Simulation summary

4:2:3 amorphous In-Ga-Zn oxide (In:Ga:Zn atomic ratio) was studied in r²SCAN (remark: a learned potential made the glass), where its percentage of 4-coordinated In equals 6 %, its percentage of 5-coordinated In equals 47 %, its percentage of 6-coordinated In equals 47 % and its percentage of 7-coordinated In equals 1 %.